TiS$_{2}$ (titanium disulphide) [#194]
functional: r2SCAN+rVV10
formation energy: -1.35 eV per atom
measured: TiS2 (P-3m1): formation enthalpy -400.8 kJ/mol, or -1.385 eV/atom (298.15 K)